Simulation summary

Within PBEsol, Mg₄Al₄Si₃ [Immm, No. 71] is found to have a magnetic moment of 0.00 μ_B/atom.

As₈O₁₃ [Pmn2₁, No. 31] was studied in r2SCAN+D4, where its magnetic moment equals 0.00 μ_B/atom.